{"compound": "Bi2O2Se", "space_group": "I4/mmm", "method": "MACE-MPA-0 (machine-learned potential)", "bulk elastic modulus [GPa]": 88}
{"compound": "Co₅Ge₃Pt₃Si", "space_group": "P3m1", "method": "MACE-MPA-0 (machine-learned potential)", "bulk elastic modulus [GPa]": 187}